| Formula | System | Theory | Remark | Result |
|---|---|---|---|---|
| α-cristobalite SiO2(101) with 4.9 single silanols per nm² | reaction O-AlMeCl* + NH2 → O-AlCl(CH2)* + NH3 (hydrogen abstraction by a radical; following O-H* + AlMe2Cl → O-AlMeCl* + CH4; the grafted Al is bonded to one O and one OH of the surface), 1.63 nm² cell | rev-vdW-DF2//r2SCAN+rVV10 | not checked against measurements; no other adsorption site was searched | adsorption energy before reaction (negative if bound) -0.10 eV |
| (0001)-oriented beta-Si$_3$N$_4$ with surface concentrations of 6.0 NH$_2$/nm2 and 6.0 NH/nm2 | reaction NH2* + aniline → NHPh* + NH3 (surface group's replacement), cell area 1.50 nm² | r2SCAN+rVV10 | not checked against measurements | adsorption energy before reaction (negative if bound) -0.60 eV; reaction energy (from the separated reactants to the separated products) 0.16 eV; reaction energy (from the separated reactants to the separated products, at the best site found) -0.28 eV; reaction energy (from the separated reactants to the adsorbed products, before desorption) -0.11 eV; desorption energy of the gaseous product 0.27 eV |
| otherwise H-covered Si(001)-2×1 | reaction H2Se(g) → SeH* + H* (dissociative adsorption) at neighbouring atoms of two dimers in one row (bare Si and bare Si), 2.36 nm² cell | r2SCAN+rVV10 | not checked against measurements | adsorption energy before reaction (negative if bound) -0.66 eV; reaction energy (from the separated reactants to the product) -2.97 eV |
| clean Ge(001)-(2×1) | reaction SbH3(g) → SbH2* + H* (dissociative adsorption) at the two atoms of one dimer (bare Ge and bare Ge), 2.56 nm² supercell | rev-vdW-DF2//r2SCAN+rVV10 | not checked against measurements | adsorption energy before reaction (negative if bound) -0.63 eV; reaction energy (from the separated reactants to the product) -1.59 eV |